| Compound | Space group | Case | Functional | Remark | Result |
|---|---|---|---|---|---|
| amorphous In-Ga-Zn-O (In:Ga:Zn = 2:2:1) | - | Ga atom (bonded to 4 O at 1.82 to 1.87 Å) (the lower in coupling of 2 such), quenched, defect-free, sample ID 8 | LAK on r²SCAN geometries | such values missed their lab check; a learned potential made the glass | nuclear quadrupole coupling constant C_Q of ⁷¹Ga 17.1 MHz |
| dissociative electron capture by Y(SiH3)Cl2 in the gas phase giving YCl2 + SiH3⁻ | - | - | PBE0-D3(BJ)//ωB97X-D3(BJ) | not checked against measurements | 0 K thermochemical threshold energy 1.08 eV |
| F impurity at the (11-22) symmetric tilt boundary with [1-100] tilt axis in hexagonal close-packed Ru | - | A = 0.95 nm² per solute | r²SCAN | not checked against measurements; the host has moments that may be an artifact | free surface segregation energy E_seg (bulk Ru substitutional reference, most stable site on either fracture surface, exothermic negative) -5.60 eV |
| amorphous InGaZnO4 (cooled at 3 K/ps) | - | O atom (bonded to 3 In at 2.05 to 2.34 Å), defect-free, quenched sample 4 | r²SCAN with semicore states | such values missed their lab check; a learned potential made the glass | electric quadrupole coupling constant C_Q of the O-17 nucleus 3.51 MHz |
| monoclinic hafnium dioxide | - | interstitial hydrogen (H(i)), total spin moment of 0 μB in the +1 charge state and 1 μB in the 0 charge state, with a metastable structure in the 0 charge state | HSE06 | one charge is never the lowest (negative U); such energies were too low in their lab check | vertical absorption energy for exciting an electron from the defect at charge 0 to the conduction band 1.26 eV |
| rutile TiO2 with 2 Al for Ti and 1 O vacancy in 16 formula units | - | lowest arrangement found, (101) film clamped to the lattice of SnO2, space group P1, the ideal rutile cell's axes, single domain at 0 K and fixed strain | PBEsol | the same calculation in r2SCAN+rVV10 missed its lab check; the rutile cell can't hold a distortion that may lower it; for one orientation of the dopants; the cell is polar, so this may be a frozen ferroelectric's response; r2SCAN+rVV10 missed a lab check of how strain shifts anatase's soft mode; undoped rutile TiO2 comes out much too soft | field-induced polarization perpendicular to the film at 1 MV/cm, for the softer field polarity 7.39 μC cm⁻²; capacitive energy density at 1 MV/cm (E ⊥ film plane, softer bias direction) 3.73 J/cm³ |
| elemental silicon-I | - | substitutional silver (AgSi), q = -1, S = 1, approx. C3v | r²SCAN on HSE06 geometries | the ground state is unsure | spin population summed over all Ag atoms 0.30 electrons; spin population summed over all Si atoms 1.70 electrons |
| Al(CH3)2Br adsorbed on Al-terminated Al3Ta(110) | - | - | optB88-vdW//rev-vdW-DF2 | the same calculation in rev-vdW-DF2 missed its lab check | surface binding energy of the adsorbate, E_b (negative if bound) -1.52 eV; formation energy taking Al(s), HBr(g), CH4(g) and H2(g) as the reference states -1.58 eV |
| N-for-O substitution in amorphous Ga-Zn oxide with 1 Ga to every 5 Zn | - | O site, d(O–Ga) = 1.80, 1.82 Å and d(O–Zn) = 1.96 Å in the pristine structure, E_F = E_CBM, chemical potentials from ½N2 and ½O2 | r²SCAN | a learned potential made the glass; not checked against measurements, and a related check on crystals missed; one site in one model | formation energy at charge -1 4.17 eV |
| gaseous Ni(CH2CHCH2)Cl | - | - | PW6B95-D3(BJ)//ωB97X-D3(BJ) | - | S–T gap (E_triplet − E_singlet) 28.2 kJ mol⁻¹ |
| TMS-functionalized α-cristobalite SiO2(101) with 2.4 O-TMS and 2.4 OH per nm² | - | Cl atom (bonded to Hf; accepting an H bond from O; one of 4 alike) of intact adsorbed HfCl4, adsorption density 0.61 nm⁻² | r²SCAN ΔSCF on r²SCAN+rVV10 geometries | not checked against measurements; one of several forms of this termination | Cl 2p3/2 core-level shift with respect to Hf-bound Cl in gaseous HfCl4 -2.02 eV; Cl 2p3/2 XPS shift due to initial-state effects, relative to Hf-bound Cl in HfCl4 vapor -1.07 eV; final-state relaxation contribution to the Cl 2p3/2 chemical shift from chlorine bonded to hafnium in the free HfCl4 molecule -0.95 eV |
| Ti substituting for Si at the (110) twin boundary in MnP-type NiSi | - | 1.47 solute atoms per nm² | r²SCAN + Landauer transport | this method missed its lab check on pure metals' clean boundaries; may not be converged | ΔRA relative to the clean boundary 0.3 fΩ m²; resistance-area product 1.47 fΩ m²; average reflection probability R 47.1 %; Landauer–Büttiker conductance per unit area 0.3201 ×10¹⁵ S/m² |
| amorphous In-Zn oxide (In:Zn = 1:3) | - | O atom (neighbours Zn at 1.94 Å (which has 4 O), Zn at 2.00 Å (4 O), In at 2.12 Å (6 O), In at 2.15 Å (6 O)), defect-free, quenched sample 4, 1 eV broadening, energy scale calibrated to ZnO's measured peak | r²SCAN with a full core hole | such values missed their lab check; a learned potential made the glass | O K-edge onset energy (σ = 0.25 Mb) 532.41 eV; centroid energy of the O K-edge absorption spectrum between 528 and 548 eV 538.52 eV; energy of the 1st of 2 peaks in the oxygen K-edge X-ray absorption spectrum 534.3 eV; position of the 2nd of 2 oxygen K-edge absorption peaks 538.2 eV |
| the gas-phase dissociative ionization e⁻ + MoMeCl4 → MoMeCl3 + Cl⁺ + 2 e⁻ | - | - | CCSD(T)//ωB97X-D3(BJ) | not checked against measurements; some of this molecule's thresholds have a large triples correction | 0 K thermochemical threshold energy 15.04 eV |
| surface decomposition of SiFN(CH3)2* to SiN(CH3)2* + F* on the Si termination of NiSi2(111) | - | - | r²SCAN+rVV10//rev-vdW-DF2 | not checked against measurements | Δ_rE for separately adsorbed species -0.12 eV |
| gaseous Ru(CH2CHCHCH2)(PhEt) | - | PhEt: ethylbenzene | ωB97M-V//PBE0-D3(BJ) | - | ground-state spin multiplicity 1 |
| gas-phase ligand-exchange reaction GaF3 + Zn(C2H5)2 → Ga(C2H5)F2 + Zn(C2H5)F | - | - | CCSD(T)//ωB97X-D3(BJ) | not checked against measurements | enthalpy change of the reaction at 298 K -52.2 kJ mol⁻¹ |
| freestanding (101)-oriented ZrO2 thin film 8 cation layers thick, cut from the ferroelectric orthorhombic Pca2_1 phase | - | c as the polar axis, negative surface decorated with H⁺ and positive surface with OH⁻, 3 of each per 1×2 cell of area 74 Å² | one-shot HSE06 on r²SCAN+rVV10 orbitals and geometries | not checked against measurements | relative energy of the parent bulk polymorph, referenced to bulk monoclinic P21/c 62.4 meV per cation |
| cubic diamond (carbon) | - | substitutional calcium (CaC), -2 charge state, excluding phonon scattering by free carriers | PBEsol (partly with r²SCAN force constants) + T-matrix and Boltzmann transport | the same calculation in r2SCAN missed its lab check on dopants that give free carriers; from a small supercell, whose images affect the defect strongly | critical defect density n_c for a 10% loss of lattice thermal conductivity (LTC) at room temperature 1.7e+18 cm⁻³; critical defect density n_c for a 50% loss of lattice thermal conductivity (LTC) at room temperature 1.9e+19 cm⁻³ |
| SrTiO3 perovskite with 2 N on O sites and 1 oxygen vacancy per 8 f.u. | - | zero-stress geometry in P1, lowest-energy atomic arrangement found, axes chosen so that a_pc ≤ b_pc ≤ c_pc | LDA | not checked against measurements; functionals disagree on whether it's polar; omits the quantum motion that keeps real SrTiO3 non-polar; includes local shifts around the defects | mean Ti polar displacement along the a axis 0.004 Å; average b-axis polar displacement of titanium atoms 0.007 Å; mean polar displacement Δ_Ti along c 0.037 Å |
| dissociation of adsorbed SiI into adsorbed I and adsorbed Si on the Si-terminated Mo3Si(110) surface | - | - | harmonic transition-state theory on RPBE//rev-vdW-DF2 | the saddle has no imaginary mode on a rigid slab; the saddle is mainly another motion than the bond's breaking | log10(k_1/s⁻¹), forward step, T = 200 °C 9.4; log10(k_1/s⁻¹), forward step, T = 300 °C 10.0; log10(k_1/s⁻¹), forward step, T = 400 °C 10.3; log10 k_b (s⁻¹ per site, unit coverages) at 300 °C 8.5 |
| 4H-carborundum | P63mc, No. 186 | tellurium atom occupying a carbon lattice site (TeC), 4H structure, k site of the C sublattice, defect charge +2, phonon-carrier scattering excluded, isotropic average | HSE06 (partly with r²SCAN force constants) + T-matrix and Boltzmann transport | the same calculation in r2SCAN missed its lab check on dopants that give free carriers; the defect's scattering is probably a little low; rough, as it's largely extrapolated to long waves; from a small supercell, whose images affect the defect strongly | lattice thermal conductivity κ_L (300 K, 1e21 defects/cm³) 45.3 W m⁻¹ K⁻¹ |
| B2BaIr2 | I4/mmm, No. 139 | structure optimized with r2SCAN | r²SCAN + Boltzmann transport with a constant mean free path | not checked against measurements | orbital MR (B ⊥ I, Bλ = 100 T nm, three-axis average) 1.4 %; orbital MR (B ⊥ I, Bλ = 1000 T nm, three-axis average) 48 %; longitudinal orbital MR ratio [ρ(B) − ρ(0)]/ρ(0) at Bℓ = 100 T nm, three-axis mean 0.39 %; longitudinal orbital MR ratio [ρ(B) − ρ(0)]/ρ(0) at Bℓ = 1000 T nm, three-axis mean 9.9 % |
| Sb adatom on free-standing O-doped 1H-MoSe2 monolayer (one upper-face Se replaced by O) | - | as adsorbed, incident from above, supercell with 81 atoms in the sheet | HSE06+rVV10 on r²SCAN+rVV10 geometries | - | top filled electronic level, measured from the vacuum level on the side where the atom sits -5.57 eV; lowest unoccupied eigenvalue aligned to the electrostatic vacuum potential on the atom's side -3.96 eV |
| 1T-hafnium(IV) sulfide | P-3m1, No. 164 | interstitial phosphorus (P(i)) | r²SCAN+rVV10 with HSE06 band edges | a lower state may be missing; a further charge may be stable | lowest stable charge state -1 e |
| isolated W adatom on W(110) with 0.25 ML of Ni substituted into the surface layer | - | - | r²SCAN+rVV10 | the added element's arrangement is assumed | energy change when the adatom swaps with a surface atom -1.477 eV |
| [Ce(SO4)2(H2O)5](aq) | - | capped square antiprismatic, singlet, ligand bound by 4 sulfuryl O; ligand, in any protonation state: sulfate | B3LYP-D4/C-PCM with 12 explicit outer waters | - | mean bond length from Ce to the ligand's sulfuryl O 2.414 Å; ⟨r(Ce–OH2)⟩ 2.484 Å; number of H-bonds donated by the solute to the outer waters 8; number of H-bonds accepted by the solute from the outer waters 6 |
| rhombohedral Sb2Te3 | R-3m | Cl on Te's site, on the 3a site with 6 Sb neighbours at a mean 3.17 Å, with the pure elements as reservoirs | HSE06 | an unsure finite-size correction; not checked against measurements | formation energy for E_F in the middle of the band gap -0.59 eV; q minimizing the formation energy E_f(q) at E_F = E_g/2 above the VBM 1 e; charge-state +1 formation energy (E_F at the VB maximum) -0.80 eV |
| the gas-phase reaction SiH3(NEtMe) → SiH4 + MeN=CHMe | - | - | PBE0-D3(BJ) | not checked against measurements | Δ‡H at 298 K (one step) 287.8 kJ mol⁻¹; molar entropy of activation for one step at 298 K and 1 bar -3 J/(mol K) |
| gaseous Pt(CH2CHCH2)2 | - | 10 Pa diluted in 100 Pa N2 | unimolecular rate theory on ωB97M-V//PBE0-D3(BJ) | this method missed its lab check on main-group rates | log10 of the upper limit to the total single-step unimolecular decomposition rate in s⁻¹ at 100 °C -17.4; log10 of the upper limit to the total single-step unimolecular decomposition rate in s⁻¹ at 200 °C -9.5; log10 of the upper limit to the total single-step unimolecular decomposition rate in s⁻¹ at 300 °C -4.4; log10 of the upper limit to the total single-step unimolecular decomposition rate in s⁻¹ at 400 °C -0.8; temperature at which the maximum estimate of the total one-step unimolecular dissociation rate reaches 0.01 s⁻¹ 360 °C |
| Al-doped HfO2/SiO2 on Si(001) | - | O atom (bonded to 2 Si at 1.63 to 1.64 Å with an angle of 119°; 2.4 Å into the amorphous SiO2 from the SiO2/HfO2 interface nearest the channel's lower face) in a stack | PBEsol ΔSCF on HSE06 geometries | atoms' shifts narrowly missed their lab check; one small model of the interface | O 1s core-electron binding-energy shift ΔE_b against the interior average of the amorphous SiO2 on the top face of the channel 0.17 eV; oxygen 1s chemical shift excluding final-state screening, referred to the average photoemission line inside the amorphous SiO2 on the upper surface of the channel 0.25 eV; O 1s final-state shift vs. the mean peak position inside the a-SiO2 on the channel's top face -0.08 eV |
| tetragonal rutile tin(IV) oxide | - | indium–antimony defect pair (InSn–SbSn), charge 0, atom: O with 1 Sb at 1.96 Å, 1 Sn at 2.06 Å and 1 In at 2.19 Å, 2.0 Å from the defect | r²SCAN | - | ground-state Bader charge of O -1.28 e; change in O Bader charge relative to the perfect crystal 0.01 e |